| Formula | Case | Method | Remark | Result |
|---|---|---|---|---|
| single N atom inserted into amorphous W2N | single cell, highest saddle point on the lowest-barrier percolation path, W neighbors at 1.91, 1.92 and 2.00 Å, no ZPE correction | PBEsol on rescaled r2SCAN geometries | not checked against measurements; the glass itself settled at a site, which makes this unsure; the glass itself settled at a saddle, which makes this unsure; exchange with the host's own atoms wasn't searched, and may be easier; for H in metallic glasses such barriers are mostly above the measured ones; a learned potential made the glass | diffusion activation energy 3.31 eV |
| non-crystalline In-Ga oxide of metal composition In:Ga = 1:5 | O atom (bonded to 1 In and 2 Ga; 2.72 Å from the defect) at interstitial H (charge -1; as H on metal; nearest metals Ga at 1.7 Å, Ga at 1.8 Å, Ga at 2.3 Å, Ga at 2.8 Å and In at 3.3 Å) | LAK on r2SCAN geometries | such values missed their lab check; a learned potential made the glass; usually not the lowest form at this charge | ¹⁷O quadrupole coupling C_Q (eQV_zz/h) 6.07 MHz |
| tetragonal (P42/nmc) HfO2 with C on 3.12% of the cation sites | stress-free, one quasi-random Hf31CO64 cell | r2SCAN+rVV10 | the tetragonal cell is distorted, and is tetragonal only on average | ρ 10.256 g/cm³; effective polar phonon frequency 256 1/cm |
| additional In atom in carbon-doped oxide (SiCOH) with one methyl per Si atom | charge state +1, E_F at midgap, averaged over the lowest-energy site of each cell | PBEsol on r2SCAN geometries | not checked against measurements; the glass is a bond-switching model | E_sol (ref. bulk In) 1.32 eV; solution energy with a gas-phase In atom as reference -1.40 eV |